Simulation summary

We ran r2SCAN+D3(BJ) on In2GaSe2S2 (P3m1) (at 2 GPa) and found that its a-axis lattice constant is 3.927 Å, its unit-cell edge length c is 12.78 Å, its density is 5.074 g/cc, its mean distance to the closest neighbouring atom is 2.464 Å, its shortest In–neighbor distance in the first coordination shell is 2.505 Å and its longest In–neighbour distance in the first coordination sphere is 2.766 Å.